DFT results

[DFT (PBE)] HfZrGe2O8 [C222]: mean electron mass = 0.57 m_e
[PBE+D4] MgCd5S3Se3 [No. 156]: mean electron mass = 0.11 m_e